Calculated properties

According to r2SCAN, monoclinic Al₄BaO₇ (C2/c) has a phonon mean free path at 50% cumulative lattice thermal conductivity at 300 K (BTE, r2SCAN) of 46.5 nm, a lattice contribution to the thermal conductivity at 300 K (directional average, single isotope per element, r2SCAN + BTE) of 7.12 W/(m·K) and a four-phonon (4ph) share of scattering among the phonons responsible for heat transport at 300 K from the Peierls–Boltzmann equation in r2SCAN of 5.2 %.